According to LDA, Co3NiSi8 [#12] (+1% strain along [010], no Poisson relaxation) has an average DOS within approximately ±0.4 eV of the Fermi level of 0.289 states/eV per atom.

At the PBE level, rhombohedral perovskite LaGaO3 (under biaxial strain of +2.4% in the (0001) plane, other dimensions fixed) (remark: without LO-TO splitting) shows a highest optical phonon frequency at Γ of 597 cm^-1.

According to PBEsol, KSbO3 [#62] has a lattice parameter a of 5.626 angstrom, a length of lattice vector b of 7.966 angstrom, a c of 5.639 angstrom, a density of 5.489 g cm⁻³, a mean nearest-neighbor separation of 2.134 angstrom and a minimum distance from Sb to its nearest neighbors of 1.996 angstrom.

At the PET-OMat-S (machine-learned potential) level, Os6GeAs [R-3m] shows a formation energy of 0.6 eV per atom.

According to rev-vdW-DF2, VReS2Te2 [P-6m2] has an average DOS within approximately ±0.2 eV of the Fermi level of 0.534 states/eV per atom.

At the LDA level, ordered CuGa0.5Al0.5Se2 [#82] shows a V/N of 21 Å^3/atom.

At the r²SCAN level, Rb2InCuCl6 [#225] (under biaxial strain of +2.4% in the (001) plane, other dimensions fixed) shows a calculated min. direct gap of 0.463 eV.

According to GLLB-SC, NaCl-type MgSe has a hole conductivity effective mass (directional harmonic mean) of 0.436 mₑ.

At the PBEsol level, Ni5Al3 [#65] (-2% equibiaxial strain in (001)) shows a lattice parameter a of 6.449 angstrom, a length of lattice vector b of 7.241 angstrom, a c of 3.793 angstrom, a density of 7.021 g cm⁻³, a mean nearest-neighbor separation of 2.398 angstrom and a minimum distance from Ni to its nearest neighbors of 2.370 angstrom. When unstrained Ni5Al3 (Cmmm) is measured, the density is 6.7 g/cm³.

At the r²SCAN level, a 2D slab of Ga3TeSeS shows a lattice parameter a of 3.827 angstrom, a length of lattice vector b of 19.74 angstrom, a mean nearest-neighbor separation of 2.431 angstrom, a thickness between the outermost atoms of 5.203 angstrom, a minimum distance from Te to its nearest neighbors of 2.627 angstrom and a largest Te–ligand distance in the first coordination shell of 2.665 angstrom.

At the PBEsol level, ordered Sc0.5In0.5N [#166] (under uniaxial strain of +1.5% in the [0001] direction) shows a hole conductivity effective mass (directional harmonic mean) of 0.417 mₑ, a strain energy per atom of 2.659 meV atom⁻¹ and a longitudinal stress in uniaxial tension (+) or compression (−) of 4.734 GPa.

At the PBEsol level, NaGaTe2 [I4/mcm] shows a V/N of 28 Å^3/atom.